Calculated properties

pre-reaction complex of the gas-phase oxidative addition Ru(CO)₃ + HF → RuHF(CO)₃, multiplicity: singlet / ωB97X-D3(BJ) / entropy difference ΔS vs. free reactants (298 K, 1 bar) -120.8 J/(mol K) / Hirshfeld fragment charge (first reactant) -0.16 e
pre-reactive complex in the gas-phase reaction of TaCl₅ with CH₃C(O)OH forming Ta(CH₃C(O)O)Cl₄ and HCl, multiplicity: singlet / ωB97X-D3(BJ) / entropy difference ΔS vs. free reactants (298 K, 1 bar) -162.8 J/(mol K) / Hirshfeld fragment charge (first reactant) -0.24 e
intermediate of the gas-phase oxidative addition IrCp + CH4 → IrH(CH3)Cp, triplet spin state, new bonds formed and old bonds not yet broken / ωB97X-D3(BJ) / entropy difference ΔS vs. free reactants (298 K, 1 bar) -137.6 J/(mol K) / Ir···H separation in the additional bonding contact between the reactants 1.99 angstrom / Mayer bond order for the additional inter-reactant Ir-H bond 0.17 / Hirshfeld fragment charge (first reactant) -0.10 e / spin density summed over the first reactant's atoms 1.85
reactant complex of the gas-phase oxidative addition Rh(MeCp) + CH4 → RhH(MeCp)(CH3), multiplicity = 3 / ωB97X-D3(BJ) / entropy difference ΔS vs. free reactants (298 K, 1 bar) -119.6 J/(mol K) / Rh···H separation in the additional bonding contact between the reactants 2.07 angstrom / Mayer bond order for the additional inter-reactant Rh-H bond 0.12 / Hirshfeld fragment charge (first reactant) -0.06 e / spin density summed over the first reactant's atoms 1.90
the reactant complex of the gas-phase protolysis Ga(NH2)F2 + NH3 → Ga(NH2)2F + HF, singlet / ωB97X-D3(BJ) / entropy difference ΔS vs. free reactants (298 K, 1 bar) -137.9 J/(mol K) / Hirshfeld fragment charge (first reactant) -0.33 e
reactant complex of the gas-phase oxidative addition NbHCp2 + SiH2Cl2 → NbH2(SiHCl2)Cp2, multiplicity = 3 / ωB97X-D3(BJ) / entropy difference ΔS vs. free reactants (298 K, 1 bar) -150.0 J/(mol K) / Hirshfeld fragment charge (first reactant) 0.08 e / spin density summed over the first reactant's atoms 1.96